Relaxed structures from a DFT study of Y on Hf's site next to Zr on Hf's site in HfO2 (Pca21)

They can include metastable forms, forms that only their symmetry keeps from distorting, and reference structures, such as a clean host or a free molecule. Many lattices were held, and may come from another functional. Learned potentials proposed many of the starting structures, and made any amorphous part.

A supercell with the defect (46 Hf, 96 O, 1 Y and 1 Zr atoms, charge +1, net moment 2 μB), relaxed in HSE06:
144
Lattice="-5.2461 -10.0602 5.0588 -5.2461 5.0301 -10.1176 5.2461 -5.0301 -10.1176" pbc="T T T"
Zr -0.161 -1.185 -17.711
O -1.4 -4.83 -16.46
O -1.415 0.177 -16.409
O -0.718 -2.174 -15.861
Hf -2.442 -6.191 -15.196
Hf 0.179 -3.856 -15.181
Hf -2.454 -1.203 -15.148
O -3.844 -5.194 -13.913
O -1.218 -4.774 -13.924
O -3.837 -0.186 -13.909
O -1.234 0.161 -13.873
O -4.786 -7.814 -13.455
O -1.93 -7.068 -13.42
O -4.535 -2.855 -13.366
O 0.711 -2.86 -13.355
O -1.92 -2.148 -13.331
Y -2.77 -8.888 -12.67
Hf -0.2 -6.188 -12.669
Hf 2.446 -3.863 -12.652
Hf -5.361 -6.064 -12.633
Hf -2.78 -3.831 -12.646
Hf -0.164 -1.192 -12.61
Hf -2.797 1.168 -12.624
O -3.996 -5.161 -11.366
O 1.209 -5.225 -11.376
O 3.827 -4.859 -11.389
O -1.373 -4.801 -11.381
O -4.029 -0.187 -11.381
O -1.399 0.19 -11.365
O -4.051 -10.262 -11.323
O -1.361 -9.927 -11.336
O -0.838 -7.251 -10.877
O -3.538 -7.728 -10.755
O -5.791 -7.213 -10.831
O 1.927 -2.859 -10.837
O -3.311 -2.846 -10.816
O -5.951 -2.168 -10.834
O -0.684 -2.159 -10.809
O -3.34 2.17 -10.834
Hf -2.444 -11.251 -10.109
Hf 0.151 -8.912 -10.124
Hf 2.777 -6.223 -10.119
Hf -2.412 -6.084 -10.078
Hf -5.062 -3.815 -10.075
Hf 0.205 -3.844 -10.114
Hf -2.438 -1.165 -10.096
Hf -5.076 1.167 -10.112
Hf -5.118 -8.99 -10.046
O -6.455 -4.843 -8.854
O 3.969 -4.835 -8.858
O -3.832 -0.191 -8.853
O -6.473 0.187 -8.865
O -3.837 -10.252 -8.831
O -1.232 -9.867 -8.838
O 1.375 -5.255 -8.848
O -3.838 -5.203 -8.829
O -1.205 -4.818 -8.847
O -1.194 0.186 -8.843
O -1.918 -12.24 -8.314
O 0.685 -7.901 -8.307
O -7.153 -7.214 -8.326
O -1.929 -7.18 -8.319
O 3.31 -7.205 -8.308
O -4.53 -2.845 -8.292
O 0.793 -2.848 -8.3
O -7.164 -2.167 -8.307
O -1.888 -2.175 -8.291
O -4.558 2.135 -8.287
O -4.565 -7.93 -8.236
Hf -0.178 -11.238 -7.594
Hf -2.801 -8.866 -7.576
Hf 2.437 -8.895 -7.598
Hf -5.419 -6.214 -7.57
Hf -0.184 -6.221 -7.576
Hf 2.429 -3.957 -7.563
Hf -8.04 -3.849 -7.574
Hf -2.794 -3.841 -7.551
Hf -5.424 -1.157 -7.584
Hf -0.158 -1.173 -7.575
Hf -2.789 1.164 -7.575
O -9.284 -5.223 -6.365
O -4.009 -10.255 -6.31
O 1.207 -10.247 -6.332
O -1.402 -9.859 -6.327
O -4.032 -5.223 -6.313
O 1.22 -5.221 -6.321
O -6.662 -4.85 -6.333
O -1.401 -4.842 -6.322
O -4.024 -0.201 -6.323
O -1.4 0.172 -6.323
O -0.742 -12.238 -5.816
O -3.318 -7.894 -5.755
O 1.912 -7.895 -5.78
O -5.962 -7.213 -5.776
O -0.706 -7.198 -5.779
O -3.32 -2.866 -5.76
O 1.991 -2.854 -5.783
O -5.958 -2.176 -5.796
O -0.682 -2.176 -5.77
O -3.326 2.158 -5.777
O -8.594 -2.873 -5.745
Hf 0.123 -13.954 -5.116
Hf -2.448 -11.201 -5.114
Hf -5.072 -8.88 -5.054
Hf 0.176 -8.878 -5.066
Hf -7.707 -6.203 -5.051
Hf -5.078 -3.863 -5.055
Hf -2.447 -1.174 -5.052
Hf -2.449 -6.195 -5.045
Hf 0.183 -3.856 -5.042
O -9.182 -5.261 -3.86
O -3.8 -10.282 -3.78
O -1.223 -9.871 -3.803
O -3.82 -5.215 -3.787
O -6.411 -4.912 -3.838
O -1.202 -4.839 -3.801
O -3.844 -0.195 -3.797
O -1.213 0.178 -3.793
O 0.717 -2.858 -3.254
O -1.805 -12.283 -3.222
O -4.539 -7.908 -3.244
O -7.184 -7.201 -3.238
O -1.912 -7.197 -3.24
O -4.571 -2.865 -3.241
O -1.926 -2.176 -3.247
Hf -2.802 -8.876 -2.52
Hf -5.417 -6.217 -2.519
Hf -0.171 -6.196 -2.525
Hf -2.809 -3.858 -2.524
Hf -0.182 -1.191 -2.529
O -4.023 -10.25 -1.26
O -1.4 -9.898 -1.265
O -4.021 -5.234 -1.267
O -1.41 -4.838 -1.272
O -3.321 -7.901 -0.714
O -5.954 -7.237 -0.721
O -3.377 -2.86 -0.724
O -0.724 -2.18 -0.719
Hf -2.461 -11.208 0.04
Hf -5.073 -8.894 0.008
Hf -2.454 -6.201 -0.002
O -3.825 -10.253 1.255
O -3.853 -5.226 1.252
O -4.541 -7.9 1.819
